Task: estimate the GGA-PBEsol result for Cu substituting for Ru at the Σ3 (112)[1-10] symmetric tilt grain boundary in CsCl-type RuAl (1.15 solute atoms per nm²) (remark: not checked against measurements).
Answer: minimum E_seg with respect to an equivalent bulk RuAl site (negative if bound) -0.15 eV